Computed values

According to PET-MAD, in a cluster expansion on structures that the potential relaxed and DFT didn't, GaSbSr<sub>4</sub> (space group No. 62) (pair: Ga Sb) (remark: or higher) has a temperature at which the structure becomes fully disordered in a cluster expansion trained on machine-learning potential energies of 4000 K.